Calculated properties

Q: What does GGA-PBEsol give for the [1-11] step on the (110) surface of cubic Ta [Im-3m, cubic] (non-reconstructed (5 4 -1) vicinal slab, 1 ML step height, 12.1 Å terrace width) (remark: such dipoles came out smaller than the few measured ones)?
A: The step-induced dipole moment μ per edge repeat (μ > 0 lowers the work function) is 0.348 D.

Q: What does r2SCAN meta-GGA give for bulk Si (Fd-3m) containing Te_Si defects at a site fraction of 1.56% (7.7×10²⁰ cm⁻³) (neutral dopants on a regular lattice, r2SCAN cell of the dopant-free crystal, SOC off) (remark: the same calculation in HSE06 missed its lab check; the band is ill-defined at some k-points; the mass is rough, as the band is strongly mixed)?
A: The m*e,opt is 0.383 mₑ and the unscreened plasma energy ħω_p is 2.36 eV.

Q: What does r2SCAN+rVV10 give for Cl2 on H-precovered Ru(0001) at one monolayer, H in fcc hollows (molecular adsorbate, areal density 0.99 nm⁻²) (remark: at best metastable, as a reacted form is lower in r2SCAN+rVV10)?
A: The deformation energy of the substrate is 0.00 eV, the deformation energy of the adsorbate is 0.03 eV, the interaction energy of the deformed adsorbate and surface is -0.34 eV, the Ec^nl contribution to E_ads is -0.17 eV, the zero-point energy change upon adsorption (ΔZPE) is 0.00 eV and the highest adsorbate harmonic frequency is 412 cm-1.

Task: estimate the transition-state theory on optB88-vdW//r2SCAN+rVV10 result for the reaction Mo(cht)(CO)3 → Mo(cht)(CO)2* + CO (Mo(cht)(CO)3 = tricarbonyl(cycloheptatriene)molybdenum) at a full inhibitor layer of bis(dimethylamino)dimethylsilane (bound by SiMe2(NMe2)2 + H* → SiC4H12N* + C2H7N; 2.1 per nm²) on amorphous SiO2 with 4.1 OH per nm² (1.45 nm² cell, gas at 10 Pa) (remark: not checked against measurements; an unconfirmed saddle; one patch of a glass that a learned potential made; other bonds change too; the slab has a lower form; with estimated vibrations).
Answer: log10 of the forward rate constant from the adsorbed state (s⁻¹) at 250 °C -9.1

Q: What does r2SCAN+SOC + Boltzmann transport with a constant mean free path give for orthorhombic PtCaSb [Pnma, orthorhombic] (r2SCAN-optimized geometry with lattice parameters b < a < c) (remark: the same calculation in r2SCAN missed its lab check; a component's sign depends on the scattering that is assumed; so anisotropic that a polycrystal's value can lie far from the mean)?
A: The low-field ordinary Hall constant at 295 K for a field applied along the a direction (positive if hole-like) is 5.81 ×10⁻¹⁰ m³/C, the low-field Hall coefficient R0 for H ∥ b at T = 295 K is -2.67 ×10⁻¹⁰ m³/C, the normal Hall coefficient at 295 K in a weak magnetic field parallel to c (negative for n-type conduction) is 2.79 ×10⁻¹⁰ m³/C and the low-field ordinary Hall constant at 295 K, averaged over field directions (positive if hole-like) is 1.98 ×10⁻¹⁰ m³/C.

Task: estimate the HSE06 hybrid DFT result for Ga migration by the interstitial mechanism in diamond-cubic Ge [Fd-3m] (path: the lowest for long-range travel, charge +1).
Answer: migration barrier Em 1.20 eV

Q: What does GGA-PBEsol give for the Σ5 (210)[001] symmetric tilt grain boundary in L1_2-type Al3Sc doped with interstitial boron (number of solute atoms per unit GB area = 0.89 nm⁻²) (remark: not checked against measurements)?
A: The most-stable-site segregation energy, bulk Al3Sc same-site reference, negative when bound is -0.97 eV.

Q: What does HSE06 ΔSCF on r2SCAN geometries give for an O atom (neighbours Ga at 1.82 Å (which has 5 O), Ga at 1.83 Å (5 O), Zn at 1.97 Å (4 O); 2.44 Å from the defect) at an O vacancy holding two H (charge 0; as two H on metals; the missing O was bonded to 2 Ga and 2 Zn; nearest metals Zn at 1.8 Å, Ga at 2.0 Å, Ga at 2.1 Å, Zn at 2.3 Å and Ga at 3.3 Å) in amorphous gallium zinc oxide with an atomic Ga:Zn ratio of 5:1 (remark: not checked against measurements; a learned potential made the glass)?
A: The O 1s core-level shift (CLS) from the mean O binding energy in the pristine film is -0.48 eV.

Q: What does r2SCAN meta-GGA give for a Zn atom (bonded to 3 O and 1 H; to 4 O without the defect; 1.75 Å from the defect) at an O vacancy holding one H (charge +1; as H on metal; the missing O was bonded to 2 Ga and 1 Zn; nearest metals Ga at 1.8 Å, Zn at 1.8 Å, Ga at 2.9 Å, Zn at 3.8 Å and Ga at 3.9 Å) in amorphous-phase InGaZnO4 (remark: such values missed their lab check; a learned potential made the glass)?
A: The nuclear quadrupole coupling constant C_Q of ⁶⁷Zn is -26.2 MHz and the η (EFG) is 0.48.

Task: estimate the ωB97M-V//r2SCAN+rVV10 result for the reaction Ru(dmbd)(CO)3 → Ru(dmbd)(CO)2* + CO (Ru(dmbd)(CO)3 = tricarbonyl(2,3-dimethylbutadiene)ruthenium) on hydroxylated monoclinic ZrO2(-111) with 4.5 bridging OH nm⁻² (slab cell with a surface area of 1.33 nm²) (remark: not checked against measurements).
Answer: reaction energy to the adsorbed products, relative to the separated reactants 0.08 eV, overall reaction energy, separated reactants to separated products 0.15 eV and desorption energy of the gaseous by-product 0.07 eV

Task: estimate the HSE06-D3(BJ)//r2SCAN+rVV10 result for the reaction Sn* + 4 F* + 3 SiCl4(g) → Sn vacancy + SnFCl3(g) + 3 SiFCl3(g) at a top Sn atom (originally bonded to 5 O and 1 F) on fluorinated rutile SnO2(110) (9.3 F/nm²) (A = 1.29 nm² per surface cell) (remark: r2SCAN+rVV10 missed its lab check on which materials etch; sensitive to the slab's thickness).
Answer: ΔE_overall per atom removed 3.03 eV

Q: What does transition-state theory on PBEsol with r2SCAN+rVV10's prefactor give for a single Al adatom on Al(111) with a 3:1 Al:Ta mixed surface layer (remark: not checked against measurements; the added element's arrangement is assumed)?
A: The surface-diffusion hop rate per path, lowest-barrier direction, 25 °C is 1.3e+06 s⁻¹, the surface-diffusion hop rate per path, lowest-barrier direction, 100 °C is 2.2e+07 s⁻¹, the surface-diffusion hop rate per path, lowest-barrier direction, 250 °C is 5.7e+08 s⁻¹ and the surface-diffusion hop rate per path, lowest-barrier direction, 400 °C is 3.5e+09 s⁻¹.

Task: estimate the rev-vdW-DF2//r2SCAN+rVV10 result for CHF3 on OH-terminated 4H-SiC(0001), all top-layer Si dangling bonds capped by OH (molecular adsorbate, areal density 1.02 nm⁻²) (remark: not checked against measurements; an idealized termination).
Answer: Ead (negative values indicate attraction to the surface) -0.19 eV

Q: What does harmonic transition-state theory on rev-vdW-DF2 give for the reaction Ti(N(CH3)2)2(Cp)* → Ti(N(CH3)2)2* + (Cp)* on Si-terminated C54-TiSi2(111) (remark: this method missed its lab check on barriers; the barrier may be too low, as DFT didn't follow the whole path; DFT didn't follow the whole path)?
A: The log10(k1/s⁻¹), forward step, T = 200 °C is 1.2, the log10(k1/s⁻¹), forward step, T = 300 °C is 3.5 and the log10(k1/s⁻¹), forward step, T = 400 °C is 5.1.

Task: estimate the GGA-PBEsol result for antipolar Pbca-HfO2 with 9.38% of the host cations replaced by cobalt and 4.69% of the oxygen sites left vacant to compensate (zero external stress, random alloy modelled by one Hf29Co3O61 SQS) (remark: not checked against measurements).
Answer: energy relative to the polar orthorhombic Pca2_1 phase -16.7 meV per formula unit

Task: estimate the r2SCAN+rVV10//rev-vdW-DF2 result for the bimolecular surface reaction of Al(CH3)3 and WF6 adsorbates to Al(CH3)3F and WF5 adsorbates on the (110) face of tungsten (remark: the same calculation in rev-vdW-DF2 missed its lab check; an adsorbed state has a lower form, perhaps behind a barrier; no saddle, as the path falls straight to the products; further bonds break past the saddle; the top lies below the separated reactants or products).
Answer: barrier along the proposed path, relative to the separately adsorbed reactants -0.74 eV

Q: What does r2SCAN+rVV10 give for B3-type GaN with cation-site occupancies of 16.7% Ca and 16.7% Si (zero external stress, random alloy modelled by one Ga32Ca8Si8N48 SQS)?
A: The effective coordination number around N is 3.3 and the mean bond length of nitrogen atoms is 1.910 Å.

Q: What does r2SCAN+rVV10 give for P21/c ZrO2 with 3.12% of the cations replaced by In and 3.12% by Ta (zero external stress, random alloy modelled by one Zr30InTaO64 SQS)?
A: The effective coordination number around In is 6.6, the mean bond length of indium atoms is 2.196 Å, the effective coordination number around Zr is 6.7, the mean bond length of zirconium atoms is 2.141 Å, the effective coordination number around Ta is 6.6 and the mean bond length of tantalum atoms is 2.045 Å.

Q: What does LAK on r2SCAN geometries give for an In atom (neighbours O at 2.10, 2.20, 2.21, 2.27, 2.31 and 2.54 Å; nearest metal Ga at 3.05 Å; 4.62 Å from the defect) at an O vacancy (charge +1; the missing O was bonded to 2 In and 2 Zn; nearest metals In at 2.0 Å, Zn at 2.2 Å, Zn at 2.6 Å, In at 3.2 Å and In at 3.5 Å) in amorphous multicomponent oxide with In, Ga and Zn cations in a mole ratio of 4:2:3 (remark: a learned potential made the glass; it may ionize in a larger cell; this form is never the stable one in HSE06)?
A: The s-like net spin within the atom's PAW radius is 0.009 electrons, the spin-up minus spin-down p occupancy of the atom's PAW sphere is -0.001 electrons and the l = 2 spin population in the atom's PAW augmentation sphere is -0.001 electrons.

Task: estimate the ωB97M-V/SMD//B3LYP-D4 result for the oxidation of the Si–Ge bond in the SiGe cluster model SiH2(OH)-Ge(GeH3)3 by HO2⁻ in water (with 3 extra water molecules treated explicitly, 1 mol L⁻¹ etchant, oxidation via a multistep mechanism) (remark: this method missed its lab check; ωB97M-V's barriers for Ge and SiGe are far above those from measured etch rates).
Answer: gas-phase electronic contribution to the activation free energy at 25 °C 17.5 kJ mol⁻¹, implicit solvation term in ΔG‡ (25 °C) 6.1 kJ mol⁻¹, zero-point energy contribution to the Gibbs free energy of activation at 25 °C 0.0 kJ mol⁻¹, thermal enthalpy contribution to ΔG‡ at 25 °C -2.0 kJ mol⁻¹ and contribution of the entropy of activation to ΔG‡ at 25 °C (−TΔS‡) 5.5 kJ mol⁻¹

Task: estimate the ωB97M-V//ωB97X-D3(BJ) result for the gas-phase dissociative ionization e⁻ + Fe(dmbd) → Fe⁺ + dmbd + 2 e⁻ (dmbd: 2,3-dimethylbutadiene) (remark: not checked against measurements; a ground state's spin is unsure).
Answer: thermochemical threshold Eth(0 K) 8.73 eV

Task: estimate the r2SCAN+rVV10//rev-vdW-DF2 result for the reaction cyclo[CH(O)CHCHCHCH]* → CHCHCHCHCHO* on Cu(111) (remark: the same calculation in rev-vdW-DF2 missed its lab check).
Answer: activation barrier relative to the adsorbed reactant 0.77 eV

Q: What does PBE0-D3(BJ)//ωB97X-D3(BJ) give for the product complex of the gas-phase ligand exchange Pt(MeCp)(CH3)3 + BH3 → PtH(MeCp)(CH3)2 + BH2CH3 (singlet) (remark: not checked against measurements)?
A: The enthalpy relative to the separated reactants at 298 K is -100.6 kJ mol⁻¹.

Q: What does r2SCAN + T-matrix and Boltzmann transport give for Sn on In's site in zinc-blende InP [F-43m] (charge +1, no free-carrier scattering, 1e20 defects/cm³) (remark: this method missed its lab check on dopants that give free carriers; the defect's scattering is probably a little low)?
A: The 300 K lattice thermal conductivity with phonon MFPs boundary-limited to 20 nm is 4.66 W/mK, the 300 K lattice thermal conductivity with phonon MFPs boundary-limited to 100 nm is 12.4 W/mK and the 300 K lattice thermal conductivity with phonon MFPs boundary-limited to 1000 nm is 30.6 W/mK.

Q: What does HSE06 hybrid DFT give for Hf on Y's site in cubic Y2O3 [Ia-3] (in its lowest form at each charge) (remark: not checked against measurements)?
A: The relaxation volume at charge +1, Fermi level at the top of the valence band is -7.8 Å^3, the relaxation volume in charge state +1 with the Fermi level at the conduction band minimum is -3.2 Å^3, the lowest (most negative or least positive) strain derivative of the formation energy among defect orientations, (001) biaxial tension, charge state +1, Fermi level at the valence band maximum is 70 meV/%, the upper bound over defect orientations of the formation energy change per unit tensile biaxial strain in the (001) plane, charge +1, Fermi level at VBM is 78 meV/%, the lowest slope of formation energy vs. tensile strain among defect orientations, uniaxial stress along [110], charge +1, Fermi level at the valence band maximum is 13 meV/% and the strain coefficient of the formation energy (tension positive) for uniaxial loading along [110] with free lateral relaxation, most positive over orientations, charge +1, Fermi level at EV is 44 meV/%.

Q: What does ωB97M-V//ωB97X-D3(BJ) give for the FeO(OH)⁺ + OH + 2e⁻ channel in electron ionization of gas-phase FeO(OH)2 (remark: not checked against measurements)?
A: The thermochemical threshold Eth(0 K) is 12.55 eV.

Q: What does r2SCAN+rVV10 give for a free-standing (110) slab of monoclinic (P21/c) HfO2 with 12 cation layers (clean slab) (remark: not checked against measurements)?
A: The specific surface energy (mean of both faces) is 1.90 J m⁻², the E − E(bulk monoclinic P21/c) is 375.0 meV per cation and the abs. face-to-face vacuum-level offset is 0.00 eV.

Q: What does rev-vdW-DF2//r2SCAN+rVV10 give for (3-aminopropyl)triethoxysilane adsorbed on amorphous Si3N4 with 4.3 NH2 and 4.3 NH per nm² (molecular adsorbate, areal density 0.43 nm⁻²) (remark: not checked against measurements; one small patch, and a learned potential made the glass; the surface is metastable, as it has a lower form; a bond of the surface opens)?
A: The Ead (negative values indicate attraction to the surface) is -1.11 eV.

Q: What does HSE06 hybrid DFT give for Y_Hf in hafnon (HfSiO4) (most stable geometry for each charge state) (remark: not checked against measurements)?
A: The relaxation volume in charge state 0 is 9.9 Å^3.

Q: What does HSE06 hybrid DFT give for Zn on Ga's site in β-Ga2O3 [C2/m] (in its lowest form at each charge) (remark: not checked against measurements)?
A: The relaxation volume in charge state 0 is 3.7 Å^3.

Q: What does B2GP-PLYP-D3(BJ)//ωB97X-D3(BJ) give for the gas-phase dissociative ionization e⁻ + BHMe → BH⁺ + CH3 + 2 e⁻ (remark: not checked against measurements)?
A: The thermochemical threshold Eth(0 K) is 13.16 eV.

Task: estimate the HSE06 hybrid DFT result for C_O in A-La2O3 (most stable geometry for each charge state) (remark: the supercell may bias an open shell's anisotropy; not checked against measurements).
Answer: min eig(Pij), elastic dipole tensor, q = -1, EF − E_VBM = 0 (positive for expansion) 6.4 eV, intermediate principal value of the force dipole tensor (elastic dipole, positive for dilation of the crystal) in the -1 charge state, EF at the valence band top 6.6 eV and P_max(q = -1, EF = E_VBM), largest eigenvalue of the elastic dipole tensor (positive = expansion) 6.6 eV